First-principles data

Crystal; Symmetry; Functional; Near-Fermi-level density of states (DOS, window half-width ≈ 0.2 eV) [states/eV per atom]; Orientationally averaged unscreened plasma frequency [eV]; Basal-plane Drude plasma energy ħω_p [eV]; Intraband plasma energy for polarisation parallel to the c axis [eV]; Direction-averaged resistivity scaling figure of merit (ρ_0λ) [10⁻¹⁶ Ω m²]; Basal-plane ρλ [10⁻¹⁶ Ω m²]
AuBaSi; P6_3/mmc; r2SCAN; 0.672; 4.616; 5.534; 1.633; 15.51; 11.25